First-principles data

Within PET-MAD-S 1.6 (machine-learned potential), Pb2SnSSe2 (P-3m1) is found to have a ΔHf of -0.6 eV atom⁻¹.
Within r2SCAN, Zr2Ru3PdSi2Ge (Amm2) (remark: doubtful: the average over energy may be far from the value at the Fermi level itself, and can even change the other way) is found to have a density of states within about 0.2 eV of the Fermi energy of 0.605 states/eV per atom.